Simulation summary

At the rev-vdW-DF2 level, the reaction 4 CoAl(s) + [Al(N(CH3)2)3]2(g) → 6 AlN(s) + 4 Co(s) + 3 C(s) + 9 CH4(g) (remark: this method missed its lab check, putting depositions too far uphill) shows a reaction energy without zero-point or thermal corrections of -13.83 eV, a ΔG at 200 °C with each gas at 1 bar of -19.33 eV, a ΔG at 300 °C with each gas at 1 bar of -20.30 eV and a ΔG at 400 °C with each gas at 1 bar of -21.26 eV.